hexagonal BaAg₂Ga₃ (P6/mmm) / PET-OMat-S (machine-learned potential) (remark: without LO-TO splitting) / highest optical phonon frequency at Γ 172 cm^-1
Ga2Se2Te (I41md), -0.5% uniaxial strain along [001] / HSE06 / calculated Eg 2.6 eV
hexagonal Ti₄N₂PSe (P6̄m2) / r2SCAN / V/N 13 Å³/atom
cubic Ta₆RuCo (Pm3̄) / PET-OMat-S (machine-learned potential) (remark: without LO-TO splitting) / highest optical phonon frequency at Γ 260 cm^-1
tetragonal ZnBiO₂I (I4mm) / MACE-MPA-0 (machine-learned potential) (remark: doubtful: the cell is unstable against strain in DFT) / c11 103.3 GPa / c12 46.88 GPa / c13 -0.37 GPa / c33 16.87 GPa / c44 -20.09 GPa
monoclinic Ba₂Hf₃S₈ (C2/m) / HSE06 / calculated Eg 2.6 eV
trigonal ordered In₃P₀.₅Sb₀.₅Bi₂ (P3m1) / r2SCAN / wavenumber of the lowest-lying optical phonon at the Brillouin zone centre (negative if imaginary) 18.33 cm^-1
tetragonal W₈Al₃B (P422) / PET-OMat-S (machine-learned potential) / B0 235 GPa
tetragonal In₂PdNi (P4/mmm), sheared by +6.75% between the [001] and [100] axes / HSEsol / calculated Eg 0.0 eV
orthorhombic PtPd₃ (Pmm2) / PBEsol / V/N 15 Å³/atom
tetragonal NiAg₂SnTe₄ (I4̄2m) / SevenNet-l3i5 (machine-learned potential) / c44 12.83 GPa / Hill-averaged Poisson ratio 0.419 / aggregate compressional wave velocity VP 3.067 km s⁻¹ / transverse wave speed cT in a polycrystalline solid 1.145 km s⁻¹ / θD from elastic constants 123.6 K
trigonal ordered Sn₀.₁₂₅Si₀.₃₇₅Ge₀.₅ (P3m1) / HSE06 (remark: doubtful: it includes the strain energy of another functional's geometry) / formation energy per atom 0.1 eV atom⁻¹